Task: estimate the r2SCAN+rVV10 with HSE06 band edges result for Ag3Sn (100) (Pmmn) on a Ta3I7 (110) (Cmce) substrate (remark: this method failed a lab check: a barrier's change between two metals on one substrate).
Answer: Schottky barrier height for electrons 0.416 eV and Schottky barrier height for holes 0.827 eV

Task: estimate the r2SCAN with HSE06 band edges result for ZnS (001) with a NiSi2 overlayer (remark: this method failed a lab check: a barrier's change between two contacts on one III–V crystal; this method failed a lab check: a barrier's change between two nitrides or other such compounds on Si or Ge).
Answer: Schottky barrier height for electrons 1.56 eV and Schottky barrier height for holes 1.80 eV

Task: estimate the r2SCAN+rVV10 with HSE06 band edges result for Fm-3m Ag(110) on Pnma MoO3(100) (remark: this method failed a lab check: a barrier's change between two metals on one substrate).
Answer: Schottky barrier height for electrons 0.269 eV and Schottky barrier height for holes 2.93 eV

Q: What does r2SCAN+rVV10 with HSE06 band edges give for TiSi2 (021) (Cmcm) on a KDyS2 (10-14) (R-3m) substrate, fit 2 (remark: this method failed a lab check: a barrier's change between two metals on one substrate; 4f levels left out)?
A: The Schottky barrier height for electrons is 1.07 eV and the Schottky barrier height for holes is 2.09 eV.

Q: What does r2SCAN+rVV10 with HSE06 band edges give for Fm-3m Pb(100) on Pnma Sb2Se3(101), fit 2 (remark: this method failed a lab check: a barrier's change between two metals on one substrate)?
A: The Schottky barrier height for electrons is -0.0247 eV and the Schottky barrier height for holes is 1.37 eV.

Q: What does r2SCAN+rVV10 with HSE06 band edges give for the Ir (111)–polar orthorhombic hafnia-structured HfO2 (100) interface?
A: The Schottky barrier height for electrons is 2.80 eV.

Task: estimate the r2SCAN+rVV10 with HSE06 band edges result for the Al3Sc (111)–corundum-structured Al2O3 (0001) interface.
Answer: Schottky barrier height for electrons 4.65 eV

Q: What does r2SCAN+rVV10 with HSE06 band edges give for VP (10-10) (P6_3/mmc) on an Y2Si2O7 (110) (C2/m) substrate (remark: this method failed a lab check: a barrier's change between two metals on one substrate)?
A: The Schottky barrier height for electrons is 2.34 eV and the Schottky barrier height for holes is 4.28 eV.

Task: estimate the r2SCAN+rVV10 with HSE06 band edges result for Ba3SnO (110) (Pm-3m) on a Cu2SnS3 (010) (Cc) substrate (remark: this method failed a lab check: a barrier's change between two metals on one substrate).
Answer: Schottky barrier height for electrons -0.0765 eV and Schottky barrier height for holes 0.679 eV

Q: What does r2SCAN+rVV10 with HSE06 band edges give for LaSb (100) (Fm-3m) on a LiBr (110) (Fm-3m) substrate (remark: this method failed a lab check: a barrier's change between two metals on one substrate)?
A: The Schottky barrier height for electrons is 2.34 eV and the Schottky barrier height for holes is 3.79 eV.

Task: estimate the r2SCAN+rVV10 with HSE06 band edges result for Hf (0001) (P6_3/mmc) on a C (111) (Fd-3m) substrate, fit 3 (remark: this method failed a lab check: a barrier's change between two metals on one substrate).
Answer: Schottky barrier height for electrons 4.09 eV and Schottky barrier height for holes 1.22 eV

Task: estimate the r2SCAN+rVV10 with HSE06 band edges result for NiSb2 (110) (Pnnm) on a KNdTe2 (0001) (R-3m) substrate (remark: this method failed a lab check: a barrier's change between two metals on one substrate; 4f levels left out).
Answer: Schottky barrier height for electrons 1.67 eV and Schottky barrier height for holes -0.0796 eV